Compound, System, Functional, Remark, Calculated Γ-point band gap of the cell before the molecule is introduced [eV], Calculated Eg(Γ) of the cell in the reactant complex [eV], "Calculated Eg (Γ point, TS) [eV]", Calculated Γ-point band gap of the product supercell [eV]
BPSG with an atomic ratio B:P:Si = 3:2:14 (modeled as Si₂₈B₆P₄O₇₅), "reaction B-O + H2O → B-OH + H-O of one molecule with one B-O bond, for one 1.38 Å bond taken as typical, with O (linking 1 B and 1 P at 142°) displaced from the attacked B (3-fold coordinated by O)", PBE0-D3(BJ) on r²SCAN+rVV10 geometries, the glass is a bond-switching model, 7.81, 7.75, 7.35, 7.74